r2SCAN run on Pt2Ni5Si3 (Cmc21) finished: formation energy from the elements = -0.48 eV atom⁻¹
r2SCAN run on TcWTi (Cmcm) finished: lightness in the CIE L*a*b* color space = 80, a* = 1, b* coordinate in CIELAB colour space = 0.00, CIELAB chroma C* = 1